First-principles data

Compound	Symmetry	Case	Method	Result
CsPbIClBr	Pmmm, no. 47	-	GGA-PBEsol	hole conductivity effective mass (directional harmonic mean) 0.140 m₀; modulus of rigidity (Hill average) 8.65 GPa; E$_{Hill}$ 22.82 GPa; Poisson's ratio (Hill) 0.320; speed of sound (longitudinal, polycrystalline) 2.651 km/s
ordered In$_{0.6}$Al$_{0.4}$P	R3m, no. 160	+2.4% strain along [0001], no Poisson relaxation	GGA-PBEsol	ΔE vs. the undeformed cell 5.733 meV per atom; uniaxial stress σ (positive in tension) 3.263 GPa
V2CP	P4/mmm	-	PET-MAD-S 1.6 (machine-learned potential)	bulk modulus 220 GPa
SrFe$_2$Bi$_2$	I4/mmm, no. 139	-	GGA-PBEsol	magnetic moment per atom 1.0 Bohr magnetons per atom